[r²SCAN] calcium difluoride (Fm-3m, #225), Ge_{Ca} defect: distance from the Ge atom to its nearest neighbour, F (charge +2) = 1.80 Å, displacement of the Ge atom from the lattice site (charge +2) = 0.40 Å, distance from the Ge atom to its nearest neighbour, F (charge -1) = 2.19 Å, displacement of the Ge atom from the lattice site (charge -1) = 0.79 Å, distance from the Ge atom to its nearest neighbour, F (charge -2) = 2.32 Å, displacement of the Ge atom from the lattice site (charge -2) = 0.55 Å